Computed values

| compound | space group | functional | density of states at the Fermi level [per eV per atom] |
|---|---|---|---|
| ReRh2Pt2 | I4/mmm, #139 | DFT (r2SCAN) | 0.96 |
| GdZnSn2 | P4/nmm, #129 | DFT (r2SCAN) | 0.36 |
| Hf2Pt2CuZn | Ibam, #72 | DFT (r2SCAN) | 0.41 |
| Ti5Al11 | P4mm | DFT (r2SCAN) | 0.39 |
| Ti4NiRh3 | P4/mmm | DFT (r2SCAN) | 1.17 |
| Zr2AuAl | Pmmm, #47 | DFT (r2SCAN) | 0.70 |
| Hf6RuN | P-1, #2 | DFT (r2SCAN) | 0.45 |
| Ca2Ir3PdSi4 | P-4m2, #115 | DFT (r2SCAN) | 0.55 |